| formula | space group | system | theory | remark | result |
|---|---|---|---|---|---|
| Ga2PSb | #156 | at the lattice parameters of Ga2AsSb | DFT-PBE | - | N(EF) 0.071 states/eV per atom |
| FeIr3Sn4 | #146 | +2.4% equibiaxial strain in (0001), other strain components zero | RPBE | not the ground state | N(EF) 0.668 states/eV per atom; spin polarization P close to the Fermi level -55.13 %; largest local magnetic moment (spin contribution) 2.113 μB |
| NaS | #216 | - | DFT-r2SCAN | - | N(EF) 3.656 states/eV per atom; average vF 1.204 10⁵ m/s |
| TaVGe2Si2 | Cm | - | rSCAN | - | N(EF) 0.318 states/eV per atom |